We ran PBEsol on a (10-10) slab of trigonal Co2Cu in No. 164 (8.5 Å slab) and found that its DOS within ~0.2 eV of EF is 0.867 states/eV per atom, its spin polarization P close to the Fermi level is -61.99 % and its highest spin magnetic moment among all atomic sites is 1.793 μB.

We ran rSCAN on a (0001) slab of hexagonal Pt2Si3 in No. 194 (12.1 Å slab) and found that its DOS within ~0.2 eV of EF is 0.287 states/eV per atom.

When the (010) surface of HfVSi4 in Amm2 (5.4 Å film) is calculated with r2SCAN, the DOS within ~0.2 eV of EF is 0.638 states/eV per atom.

When a (100) slab of orthorhombic nickel monosilicide in No. 59 (8.9 Å slab) is calculated with vdW-DF-C09, the DOS within ~0.2 eV of EF is 0.393 states/eV per atom.

We ran PBE on hexagonal SnGe in No. 194 and found that its DOS within ~0.2 eV of EF is 0.501 states/eV per atom and its Fermi velocity averaged over the Fermi surface is 11.16 10⁵ m/s.

We ran PW91 on hexagonal MoIr in No. 187 and found that its DOS within ~0.2 eV of EF is 0.769 states/eV per atom and its Fermi velocity averaged over the Fermi surface is 5.868 10⁵ m/s.

We ran r2SCAN+rVV10 on a (110) slab of tetragonal TiCoCuAl in No. 99 (4.0 Å slab) and found that its DOS within ~0.2 eV of EF is 0.782 states/eV per atom.

When the (100) surface of Sr2Pb3 in P4/mbm (16.9 Å film) is calculated with PBEsol, the DOS within ~0.2 eV of EF is 0.589 states/eV per atom.

We ran rVV10 on a two-dimensional crystal of rhombohedral B2CTe in No. 160 (2-layer slab) and found that its DOS within ~0.2 eV of EF is 0.253 states/eV per atom.

When a (10-10) slab of trigonal AuCuSn2 in No. 164 (14.7 Å slab) is calculated with PBE (remark: doubtful), the DOS within ~0.2 eV of EF is 0.393 states/eV per atom.

When a (001) film of PdAl (about 7 Å thick, with Pt for the outermost Al) is calculated with PBE, the DOS within ~0.2 eV of EF is 0.431 states/eV per atom.

When the (100) surface of V2RuCoGe2 in Pmn21 (7.6 Å film) is calculated with r2SCAN, the DOS within ~0.2 eV of EF is 0.849 states/eV per atom.

When a (100) slab of face-centered tetragonal indium metal (3.8 Å slab) is calculated with PBEsol (remark: doubtful), the DOS within ~0.2 eV of EF is 0.507 states/eV per atom.

When a (11-20) slab of trigonal KNaGe7 in No. 156 (6.3 Å slab) is calculated with LDA (remark: doubtful), the DOS within ~0.2 eV of EF is 0.179 states/eV per atom.

We ran optB88-vdW on a two-dimensional crystal of 1T-platinum(IV) selenide in No. 164 (5-layer slab) (remark: doubtful) and found that its DOS within ~0.2 eV of EF is 0.204 states/eV per atom.

When a (111) slab of Cu3Au-type MnNi3 (6.2 Å slab) is calculated with PBE, the DOS within ~0.2 eV of EF is 1.227 states/eV per atom, the spin polarization P close to the Fermi level is -38.65 % and the highest spin magnetic moment among all atomic sites is 3.666 μB.

We ran LDA on rock-salt vanadium monocarbide and found that its DOS within ~0.2 eV of EF is 0.552 states/eV per atom and its Fermi velocity averaged over the Fermi surface is 4.730 10⁵ m/s.

When YCu in Pm-3m is calculated with PBE, the DOS within ~0.2 eV of EF is 0.601 states/eV per atom and the Fermi velocity averaged over the Fermi surface is 5.690 10⁵ m/s.

We ran optB88-vdW on a two-dimensional crystal of monoclinic HfTaSe4 in No. 10 (layer number N = 1) and found that its DOS within ~0.2 eV of EF is 0.388 states/eV per atom.

When the (11-20) surface of SrSi2 in R-3m (3.9 Å film) is calculated with r2SCAN+D3(BJ) (remark: doubtful), the DOS within ~0.2 eV of EF is 0.244 states/eV per atom.

When cubic Rb2SbCl6 in No. 225 is calculated with optB88-vdW, the DOS within ~0.2 eV of EF is 0.393 states/eV per atom.

When monoclinic CoFe in No. 13 is calculated with PBE, the DOS within ~0.2 eV of EF is 0.896 states/eV per atom, the spin polarization P close to the Fermi level is -64.16 % and the highest spin magnetic moment among all atomic sites is 2.631 μB. Experimentally, CoFe (ordered CsCl type, Pm-3m) has an ordered moment of 3.05 μB (for Fe, approximate).

We ran PBEsol on hexagonal titanium in No. 191 and found that its DOS within ~0.2 eV of EF is 0.949 states/eV per atom and its Fermi velocity averaged over the Fermi surface is 2.322 10⁵ m/s.

We ran LDA on the (100) surface of Y2Pd2Pb in P4/mbm (11.6 Å film) (remark: doubtful) and found that its DOS within ~0.2 eV of EF is 0.532 states/eV per atom.

When monoclinic FeCo2Ni2 in No. 12 is calculated with PBEsol, the DOS within ~0.2 eV of EF is 1.039 states/eV per atom, the spin polarization P close to the Fermi level is -67.68 % and the highest spin magnetic moment among all atomic sites is 2.505 μB.

When the (0001) surface of MnZn3 in P63/mmc (6.5 Å film) is calculated with vdW-DF (remark: doubtful), the DOS within ~0.2 eV of EF is 0.446 states/eV per atom and the spin polarization P close to the Fermi level is -17.17 %.

We ran PBEsol on a (010) slab of orthorhombic Hf3C2N in No. 71 (9.1 Å slab) and found that its DOS within ~0.2 eV of EF is 0.155 states/eV per atom.

We ran r2SCAN+SOC on the (001) surface of Ni3In2Bi2 in C2/m (10.5 Å film) and found that its DOS within ~0.2 eV of EF is 0.485 states/eV per atom.

We ran LDA on hexagonal VSSe in No. 186 and found that its DOS within ~0.2 eV of EF is 0.786 states/eV per atom.

When a (110) slab of orthorhombic ScNbSi4 in No. 22 (6.4 Å slab) is calculated with PBE, the DOS within ~0.2 eV of EF is 0.668 states/eV per atom.

We ran PBE on a (0001) slab of D024 TiPd3 (4.5 Å slab) and found that its DOS within ~0.2 eV of EF is 0.949 states/eV per atom.

When a (100) slab of orthorhombic nickel monogermanide in No. 62 (13.3 Å slab) is calculated with PBEsol, the DOS within ~0.2 eV of EF is 0.460 states/eV per atom.